DFT results

formula & space group & method & remark & magnetization M [μ_B/atom] \\
\hline
CaNi3 & R-3m & r2SCAN & - & 0.26 \\
Zr3Tl2N2 & R-3m & r2SCAN & - & 0.00 \\
Hg2Cd3 & P-3m1 & r2SCAN+rVV10 & - & 0.00 \\
CsCl-type LaZn & - & r2SCAN & - & 0.00 \\
HfTe₃O₈ & Ia3̄ & r2SCAN & - & 0.00 \\
Ba₂BiMgO₆ & Fm3̄m & r2SCAN & - & 0.10 \\
TmVO₄ & I4₁/a & r2SCAN & 4f moments left out & 0.00 \\
MgAu₉ & P3̄m1 & r2SCAN & - & 0.00 \\
Zr3Ni4Sn3 & P3m1 & r2SCAN & - & 0.00 \\
Mg₂Cu₃Ga & R3̄m & r2SCAN & - & 0.00 \\
AgCuI₂ & I4̄2d & r2SCAN+rVV10 & - & 0.00 \\
CuBr & P6₃/mmc & r2SCAN+rVV10 & - & 0.00 \\
Ba₂HfZrO₆ & Fm3̄m & r2SCAN & - & 0.00 \\
Hg3Se2Cl2 & I213 & r2SCAN & - & 0.00 \\
ZrVAs & I4/mmm & r2SCAN+rVV10 & - & 0.00 \\
Sc2W3N6 & P63/mcm & r2SCAN & - & 0.00 \\